DFT results

crystal & space group & case & functional & remark & result \\
\hline
Fe2 Mn1 Ni1 & I4/mmm & +2% isotropic strain within the (001) plane & GGA-PBEsol & doubtful & softest optical mode frequency at q = 0 (negative if unstable) 195.2 1/cm \\
Cs2SnP2 & Ibam & - & r²SCAN & without LO-TO splitting & highest-frequency Γ mode without LO–TO splitting 327 1/cm \\